Computed values

HSE12s run on Y2HfGa2 (space group P4/mbm), (100)-oriented surface, film 14.5 angstroms in thickness finished: near-Fermi-level density of states (DOS, window half-width ≈ 0.2 eV) = 0.849 states/eV per atom
optB86b-vdW run on ScZrS (space group P4/nmm), antimony-for-scandium substitution, 1 out of 8 (remark: doubtful: it includes the strain energy of another functional's geometry) finished: energy of substitution = 1.81 eV
N12 run on ZrNbMn4 (space group F-43m) finished: near-Fermi-level density of states (DOS, window half-width ≈ 0.4 eV) = 1.361 states/eV per atom, near-EF spin polarization = 12.83 %, largest local magnetic moment (spin contribution) = 0.842 μ_B
MS1 run on Ta6PtSn (space group Pm-3), neutral tin antisite on the platinum site, 32-atom supercell finished: near-Fermi-level density of states (DOS, window half-width ≈ 0.4 eV) = 0.993 states/eV per atom